Calculated properties

- Mo2 Ta1 Ti1 in F-43m, #216: vdW-DF3-opt2 calculated band gap 0.00 eV
- Al1 As1 Ga2 P2 in P3m1, #156, +1.2% (0001) biaxial strain: DFT-HSE06 calculated band gap 2.13 eV